Computed values

the reaction Mo(PF3)6(g) + 18 CH3CH(CH3)OH(g) → Mo(s) + 18 CH3C(CH3)O(g) + 6 PH3(g) + 18 HF(g) by ωB97M(2) with measured sublimation enthalpies (remark: the same calculation in ωB97M-V missed its lab check) => reaction enthalpy at 298 K 22.47 eV
reaction Rh(acac)(CO)2(g) + 19/2 O3(g) → Rh(s) + 3 CO2(g) + 4 CO(g) + 19/2 O2(g) + 7/2 H2O(g), acac: acetylacetonate by ωB97M(2) with measured sublimation enthalpies (remark: the same calculation in ωB97M-V missed its lab check) => reaction enthalpy at 298 K -35.88 eV
the reaction IrCp(CO)2(g) + 5/8 N2H4(g) → Ir(s) + 3/4 CpH(g) + 5/4 HCN(g) + 2 CO(g) + 7/8 H2(g) by CCSD(T) with measured sublimation enthalpies => reaction enthalpy at 298 K 1.68 eV
the reaction Ru(CH3)Cp(CO)2(g) + 6 (CH3)2NNH2(g) → Ru(s) + 6 CH3NCH2(g) + 6 HCN(g) + 2 CO(g) + 10 H2(g) by CCSD(T) with measured sublimation enthalpies => reaction enthalpy at 298 K 7.80 eV
reaction 4/3 Al(N(CH3)2)3(g) + 1/2 [RhCl(PF3)2]2(g) → RhAl(s) + 1/3 AlCl3(g) + 2 PF3(g) + 4 CH3NCH2(g) + 2 H2(g) by ωB97M-V with measured sublimation enthalpies and rev-vdW-DF2's formation energy of the solid (remark: this method missed its lab check) => reaction enthalpy at 298 K 3.06 eV
reaction Ru(C6H6)(chd)(g) + Al(CH3)3(g) + 3/14 H2(g) → RuAl(s) + chd(g) + 8/7 C6H6(g) + 15/7 CH4(g), chd: 1,3-cyclohexadiene by ωB97M-V with measured sublimation enthalpies and rev-vdW-DF2's formation energy of the solid (remark: this method missed its lab check) => reaction enthalpy at 298 K -3.28 eV
reaction Ni(CH2CHCH2)2(g) + 6 SiH2I2(g) → NiSi2(s) + 4 SiHI3(g) + 2 CH3CHCH2(g) + 3 H2(g) by ωB97M-V with measured sublimation enthalpies and rev-vdW-DF2's formation energy of the solid (remark: this method missed its lab check) => reaction enthalpy at 298 K -3.59 eV
reaction MoO2Cl2(g) + 8 SiHCl3(g) → MoSi2(s) + 3 SiCl4(g) + 2 SiCl3OH(g) + SiCl2(g) + 6 HCl(g) by ωB97M(2) with measured sublimation enthalpies and rev-vdW-DF2's formation energy of the solid (remark: the same calculation in ωB97M-V missed its lab check) => reaction enthalpy at 298 K 0.96 eV